Computed values

free-standing (001) slab of polar orthorhombic (Pca21) ZrO₂ with 6 cation layers, polar axis c, with 2 × (OH⁻ added on the positive face and H⁺ added on the negative face) per 27 Å² cell, faces named by its polarization as cut by one-shot HSE06 on r2SCAN+rVV10 orbitals and geometries (remark: not checked against measurements; the film left that phase as it relaxed, and what it became depends on the search; rough, as the bare film leaves this phase) -> adsorption energy ΔE_ads of H₂O on the bare slab, normalized per pair of surface charges added (negative if stabilizing) -1.764 eV
a free-standing (011) film of 8 cation layers cut from polar orthorhombic (Pca21) HfO2, polar axis c, with 5 H2O taken up on each face per 37 Å² cell by r2SCAN+rVV10 (remark: this method missed its lab check; includes the effect of the field from its faces' net charge; the bare film is only metastable) -> total-energy change on adsorption per H₂O added to the pristine slab (negative if stabilizing) -1.287 eV
slab model of the tetragonal Hf₀.₅Zr₀.₅O₂ (100) surface (P42/nmc, free-standing, 8 cation layers), Miller indices referred to a 3.6 × 3.6 × 5.2 Å cell, alternating Hf and Zr planes, 5 H₂O adsorbed per 37 Å² cell on each surface by r2SCAN on r2SCAN+rVV10 geometries (remark: the same calculation in r2SCAN+rVV10 missed its lab check; the bare film is only metastable; it may have no barrier to the lower form; only metastable) -> total-energy change on adsorption per H₂O added to the pristine slab (negative if stabilizing) -1.124 eV